Pt4In3Ge4 (R-3m)
functional: LDA
enthalpy of formation: -0.37 eV atom⁻¹

Sc₃Rh₅B₂ (P4/mbm), (310) surface plane
functional: r²SCAN
surface energy: 2.30 J m-2

KCuZrSe₃ (Cmcm)
functional: r²SCAN
shear modulus: 23 GPa
E: 56 GPa

CoTe (P4/nmm)
functional: LDA
incompressibility: 54 GPa